First-principles data

Within r2SCAN on r2SCAN+rVV10 geometries, the adsorbed product of the step N-H* + SiH(NMe2)3 → N-SiH(NMe2)2* + HNMe2 on (111)-oriented TiN with one NH on every N site of the next growth layer (adsorbed at an areal density of 1.08/nm²) (remark: an idealized termination; the product may have lower forms) is found to have a work function with the adsorbate of 2.67 eV.